Simulation summary

Compound  Space group  Functional  Maximum distance from Br to its first-shell neighbors [Å]
triclinic YTaBr2Cl6  P1  PBE+D3(BJ)  2.610